tetragonal LaBiV2O8 (space group I-4m2, tetragonal)
functional: hybrid DFT (HSE06)
E_form: -2.6 eV/atom